Calculated properties

According to SCAN+rVV10, MgPdGa intermetallic (space group I4mm) has a cell volume per atom of 15.5 A^3/atom.